Calculated properties

With RPBE on r2SCAN geometries, we obtain for one impact of a neutral 25 eV Ar atom on hydroxylated monoclinic HfO2(-111), with 2.3 terminal OH and 2.3 bridging OH per nm², after adding 6.1 HF per nm² (incident along the normal, aimed at a point 0.1 Å from the highest Hf atom, on a line that passes 1.56 Å from H 0.9 Å above the top and 1.62 Å from H 0.8 Å above the top, slab at 0 K) (remark: not checked against measurements; a longer run might end differently; one trajectory, not a mean) a lasting energy change (of the relaxed slab and whatever left it, at rest, over the untouched slab and the free projectile) of 3.46 eV.
With RPBE on r2SCAN geometries, we obtain for one impact of a neutral 25 eV Ar atom on H-terminated Si(111) with 5.2 H per nm² replaced by Cl (incident along the normal, aimed at a point 0.1 Å from the highest Si atom, on a line that passes 0.10 Å from H 1.5 Å above the top and 0.10 Å from Si at the top, slab at 0 K) (remark: not checked against measurements; one trajectory, not a mean) a lasting energy change (of the relaxed slab and whatever left it, at rest, over the untouched slab and the free projectile) of 8.25 eV.